Task: estimate the HSE06 hybrid DFT result for the (112̄0) facet of Ba₃Cr₂MoO₉ [P6₃/mmc] (terminated by 2 O over O, from the bulk band edges).
Answer: electron affinity 3.6 eV

Experimentally, GaN (P63mc) has an electron affinity of 4.1 eV (n-type).
Q: What does r2SCAN meta-GGA give for the (311) facet of B1 GaN (terminated by a half-occupied layer of N over Ga, from the bulk band edges)?
A: The electron affinity is 4.9 eV.

Task: estimate the HSE06 hybrid DFT result for the (110) facet of Sr₄Ti₃IrO₁₂ [P4/m] (terminated by 2 O over Ti₃IrO₄, from the bulk band edges).
Answer: electron affinity 4.6 eV

Task: estimate the r2SCAN+rVV10 result for the (001) facet of Ag₂In₂TeSe₃ [C2] (terminated by Se over In, from the bulk band edges).
Answer: electron affinity 5.2 eV

Task: estimate the HSE06 hybrid DFT result for the (110) surface of NiSi64 [P-43m] (ending in NiSi16 over 16 Si, from the bulk band edges).
Answer: electron affinity 4.2 eV

Task: estimate the HSE06 hybrid DFT result for the (100) facet of Cs₃NpO₂Cl₄ [C2/c] (terminated by a half-occupied layer of Cs over Cl, from the bulk band edges).
Answer: electron affinity 1.1 eV

Task: estimate the HSE06 hybrid DFT result for the (0001) surface of Mg3Nb6O11 [P-3m1] (ending in Mg over 3 O, from the bulk band edges).
Answer: electron affinity 2.9 eV

Q: What does r2SCAN+rVV10 give for the (10-1) surface of Ba2GeSe2S2 [P21/m] (ending in Ba over S, from the bulk band edges)?
A: The electron affinity is 2.1 eV.

Task: estimate the HSE06 hybrid DFT result for the (001) facet of α-Ca(BH₄)₂ [Fddd] (terminated by 2 H over BH₂, from the bulk band edges).
Answer: electron affinity 2.1 eV

Task: estimate the r2SCAN meta-GGA result for the (101) surface of SrCaZn2F8 [I-4] (ending in F over Zn, from the bulk band edges).
Answer: electron affinity 2.7 eV

Q: What does r2SCAN meta-GGA give for the (011) facet of La₄Al₂O₉ [P2₁/c] (terminated by O over O and 2 Al, from the bulk band edges)?
A: The electron affinity is 1.0 eV.

Task: estimate the HSE06 hybrid DFT result for the (100) facet of Hf₃SiO₈ [P4̄3m] (terminated by 2 O over 2 Hf, from the bulk band edges).
Answer: electron affinity 2.8 eV

Q: What does HSE06 hybrid DFT give for the (0001) facet of 1T-HfS₂ [P3̄m1] (terminated by S over Hf, from the bulk band edges)?
A: The electron affinity is 5.0 eV.

Q: What does r2SCAN meta-GGA give for the (110) facet of In₃(PO₄)₂ [I4̄3d] (terminated by a half-occupied layer of O over O (out of PO₃), a half-occupied layer of In₂P₂O₄, PO₂ (out of PO₃), a half-occupied layer of O and In₄O₂, from the bulk band edges)?
A: The electron affinity is 3.9 eV.

Task: estimate the HSE06 hybrid DFT result for the (001) surface of Ca2PN3 [Cmce] (ending in N over Ca, from the bulk band edges).
Answer: electron affinity 0.8 eV

Task: estimate the HSE06 hybrid DFT result for the (21-30) surface of BaBPO5 [P3221] (ending in O over half a plane of O, BaP (out of Ba2BP2O2), O (out of 3 O), O (out of BO2), O, half a plane of O, BaBP (out of Ba2BP2O2), BO2, O, 3 O, O, BO (out of BO2) and BaP, from the bulk band edges).
Answer: electron affinity 0.3 eV

Q: What does HSE06 hybrid DFT give for the (100) facet of YOF [P2₁/c] (terminated by F over Y, from the bulk band edges)?
A: The electron affinity is 1.3 eV.

Q: What does HSE06 hybrid DFT give for the (110) facet of In₇AlSb₈ [F4̄3m] (terminated by In₄Sb₄ over In₃AlSb₄, from the bulk band edges)?
A: The electron affinity is 4.3 eV.

Q: What does r2SCAN+U give for the (110) facet of Na₄CoO₄ [P1̄] (terminated by Na over O, from the bulk band edges)?
A: The electron affinity is 2.3 eV.

Task: estimate the r2SCAN meta-GGA result for the (010) facet of orthorhombic Y₂W₃O₁₂ [Pbcn] (terminated by 2 O over 2 O, W and 2 W, from the bulk band edges).
Answer: electron affinity 4.9 eV

Q: What does HSE06 hybrid DFT give for the (001) facet of Rb₂GeS₃ [C2/m] (terminated by S over Rb, from the bulk band edges)?
A: The electron affinity is 2.2 eV.

Task: estimate the HSE06 hybrid DFT result for the (011̄2) facet of 9R-BaMnO₃ [R3̄m] (terminated by a half-occupied layer of O over Ba, from the bulk band edges).
Answer: electron affinity 2.2 eV

Task: estimate the HSE06 hybrid DFT result for the (-111) surface of CuP15 [P-1] (ending in P over P, CuP, P, P and 6 P, from the bulk band edges).
Answer: electron affinity 3.7 eV

Task: estimate the HSE06 hybrid DFT result for the (112) surface of Tl5Se2I [I4/mcm] (ending in half a plane of Tl over Tl, from the bulk band edges).
Answer: electron affinity 3.0 eV